First-principles data

| compound | space group | system | theory | remark | suppression of the phonon thermal conductivity at room temperature [%] | increase in thermal resistivity at room temperature [m K/kW] |
|---|---|---|---|---|---|---|
| MgO | Fm-3m | Bi on Mg's site, charge +3, no free-carrier scattering, 1e20 defects/cm³ | PBEsol (partly with r2SCAN force constants) + T-matrix and Boltzmann transport | the same calculation in r2SCAN missed its lab check on dopants that give free carriers; the defect's scattering is probably a little low | 41 | 13 |
| zinc blende Ge0.5Si0.5 | - | point defect W_Ge, ordered approximant, net defect charge -2 e, 1×10²⁶ defects/m³, e-ph scattering omitted | r2SCAN + T-matrix and Boltzmann transport | this method missed its lab check on dopants that give free carriers; the real, disordered material conducts heat much less well | 67 | 16 |